Simulation summary

Within r2SCAN, Sr<sub>3</sub>Pt<sub>2</sub>(10-11) surface (space group R-3, no. 148) is found to have an O adsorption energy (r2SCAN) of -1.84 eV, a r2SCAN-calculated adsorption energy E<sub>ads</sub> for CO of -1.23 eV and an E<sub>ads</sub>(O) − E<sub>ads</sub>(CO) (r²SCAN) of -0.604 eV.
Within r2SCAN, Ta<sub>2</sub>Ir<sub>3</sub>B<sub>5</sub>(101) surface (space group Imm2, no. 44) is found to have an O adsorption energy (r2SCAN) of -0.94 eV, a C adsorption energy (r2SCAN) of 1.88 eV and an E<sub>ads</sub>(C) − E<sub>ads</sub>(O) (r2SCAN) of 2.822 eV.
Within r2SCAN, the (010) surface of La2Cu7Al3 (space group P2/m) (slab: large) is found to have an O adsorption energy (r2SCAN) of -1.998 eV.
Ti<sub>2</sub>Ta<sub>3</sub>Mo<sub>4</sub>(11-20) surface (space group P-3m1, no. 164) was studied in r2SCAN, where its O adsorption energy (r2SCAN) equals -2.838 eV.